Simulation summary

Compound; System; Theory; Remark; log10 of the rate constant from the adsorbed state in s⁻¹ at 250 °C
a-SiO2 with a surface OH coverage of 4.1 per nm²; "reaction toluidine → C7H8N* + H* (by N-H scission, opening one of the surface's Si-O bonds; toluidine = p-toluidine), 1.45 nm² periodic slab, gas held at 10 Pa"; transition-state theory on optB88-vdW//r²SCAN+rVV10; "r2SCAN+rVV10 missed its lab check on sticking probabilities; one patch of a glass that a learned potential made; the slab has a lower form; with estimated vibrations"; -1.6